{"formula": "La2Zn2CdGa2", "sg": "C2/m", "xc": "r2SCAN+SOC", "density of states within about 0.4 eV of the Fermi level [states/eV per atom]": 0.533}
{"formula": "Ag3MnP2O8", "sg": "P-1", "xc": "PBEsol+U", "largest spin moment on one atom [μB]": 3.792}